Calculated properties

formula  symmetry  case  functional  remark  surface energy [J m⁻²]
Sn2Ni2Cu3Ag  R-3m, #166  (11-20)-oriented surface, 8.6-Å-thick slab  HSE06  doubtful: it includes the strain energy of another functional's geometry  1.04
TaTi3C2N2  R-3m, #166  (11-20)-oriented surface, 4.6-Å-thick slab  rev-vdW-DF2  doubtful: it includes the strain energy of another functional's geometry  3.60
In2AlAs3  Cmc21  (110) surface, 8.2 Å film  MACE-MPA-0 (machine-learned potential)  -  0.46
PdIr2Fe  R-3m, #166  (11-20)-oriented surface, 6.7-Å-thick slab  r²SCAN  doubtful: it includes the strain energy of another functional's geometry  2.45
Bi2AlGa  R3m, #160  (11-20)-oriented surface, 11.2-Å-thick slab  HISS  doubtful: it includes the strain energy of another functional's geometry  0.47
Ti3W4  Fmm2  (010) surface, 11.3 Å film  r2SCAN+rVV10  -  3.05
Ti5Mo  P-1  (110) surface, 7.9 Å film  r2SCAN+SOC  -  2.39
Ru3Cr  P6_3/mmc, #194  (10-10)-oriented surface, 11.5-Å-thick slab  r2SCAN+rVV10  doubtful: the cells may be in different spin or electronic states, so their differences needn't come from the stated change  3.07
AuFeLa3  C2/m, #12  (010)-oriented surface, 5.7-Å-thick slab  PBEsol  -  0.84
CrV4  R-3m, #166  (10-11)-oriented surface, 3.4-Å-thick slab  r2SCAN+rVV10  -  3.22
Ni13V2  P-1, #2  (010)-oriented surface, 11.4-Å-thick slab  PBEsol  -  3.10
Cu3TiO4  Cm, #8  (010)-oriented surface, 7.3-Å-thick slab  r²SCAN  -  0.67
Au3Ge2  P-1, #2  (100)-oriented surface, 4.9-Å-thick slab  PBEsol  -  0.67
LaCsTe2  R-3m, #166  (11-20)-oriented surface, 11.7-Å-thick slab  PBEsol  -  0.45
WYN3  Ama2, #40  (100)-oriented surface, 3.7-Å-thick slab  MACE-MPA-0 (machine-learned potential)  -  1.11
Ru6WTi5  Immm, #71  (001)-oriented surface, 6.5-Å-thick slab  PET-OMat-S (machine-learned potential)  -  2.35
Sc2MgB6  P6/mmm, #191  (10-10)-oriented surface, 9.3-Å-thick slab  WC  doubtful: it includes the strain energy of another functional's geometry  3.30
Zr5TiZn4  P4/mmm  (110) surface, 6.9 Å film  PBEsol  -  1.80
Zr2Ta2MoC5  Imm2  (010) surface, 9.0 Å film  r2SCAN+rVV10  -  1.80
SrCaCu2As2  P-3m1  (11-20) surface, 6.3 Å film  PBEsol  -  1.11
AgCuSn  F-43m  (110) surface, 4.3 Å film  PBEsol  -  0.97
Ti2Nb2C3N  R-3m  (11-20) surface, 7.7 Å film  HISS  doubtful: it includes the strain energy of another functional's geometry  3.50
Sr4Ca3  I4/mmm  (101) surface, 9.1 Å film  HSE06  doubtful: it includes the strain energy of another functional's geometry  0.40
SrSn2As2  R-3m  (11-20) surface, 6.3 Å film  PBEsol  -  0.59